First-principles data

crystal; symmetry; system; method; remark; energy of formation [eV]
HfTi4MoN6; No. 12; Hf_Ti⁰ (site 2 of 2), 36-atom host supercell, chemical potentials taken from the elemental phases; r²SCAN+D3(BJ); doubtful: it includes the strain energy of another functional's geometry; 0.07
RhCu2Al3; P-3m1; neutral Al vacancy (8-fold site), 36-atom cell, from the pure elements; r²SCAN+D3(BJ); doubtful; 1.91
FeNi2InC; No. 123; V_In⁰, 30-atom host supercell, chemical potentials taken from the elemental phases; r²SCAN; not the ground state; 2.36
Zr3TaWC5; No. 8; V_Zr⁰ (site 2 of 3), 30-atom host supercell, chemical potentials taken from the elemental phases; vdW-DF-C09; doubtful: it includes the strain energy of another functional's geometry; 9.29
Cd2Hg2SeTe3; No. 38; Se_Hg⁰, 32-atom host supercell, chemical potentials taken from the elemental phases; DFT-LDA; doubtful: it includes the strain energy of another functional's geometry; 1.38
LaIrSiP; No. 129; Si_Ir⁰, 32-atom host supercell, chemical potentials taken from the elemental phases; DFT-LDA; doubtful: it includes the strain energy of another functional's geometry; 2.07
CaMg6VO8; No. 123; Vac_Mg⁰ (site 1 of 3), 32-atom host supercell, chemical potentials taken from the elemental phases; SCAN+rVV10; doubtful: it includes the strain energy of another functional's geometry; 5.48
LiNbIrAl; F-43m; neutral Li vacancy, 32-atom cell, from the pure elements; GGA-PBEsol; doubtful; 0.89
V2TaNbO8; No. 35; Nb_V⁰ (site 2 of 2), 24-atom host supercell, chemical potentials taken from the elemental phases; TPSS; doubtful: it includes the strain energy of another functional's geometry; 0.30
Hf7ZrN6; Pm; neutral N vacancy (site 5 of 6), 28-atom cell, from the pure elements; HSE; doubtful: it includes the strain energy of another functional's geometry; 3.49
Y8Si3Te3Se; No. 166; Se_i⁰, 30-atom host supercell, chemical potentials taken from the elemental phases; rev-vdW-DF2; doubtful: it includes the strain energy of another functional's geometry; -4.86
ordered LaP0.8Sb0.2; No. 12; V_La⁰ (next to 5 P and 1 Sb), 30-atom host supercell, chemical potentials taken from the elemental phases; BLYP; doubtful: it includes the strain energy of another functional's geometry; 6.04
La2PdCu3; No. 69; V_Pd⁰, 36-atom host supercell, chemical potentials taken from the elemental phases; HSE; doubtful: it includes the strain energy of another functional's geometry; 2.09
Ti8C3N2; C2/m; neutral C vacancy (site 1 of 2), 26-atom cell, from the pure elements; GGA-PBEsol; -; 2.42
Sr2Au3AgGa4; P-4m2; neutral Sr vacancy, 30-atom cell, from the pure elements; vdW-DF-C09; doubtful: it includes the strain energy of another functional's geometry; 4.04
BeCd2Zn5Te8; R3m; neutral Zn vacancy (site 5 of 5), 48-atom cell, from the pure elements; r²SCAN; -; 2.62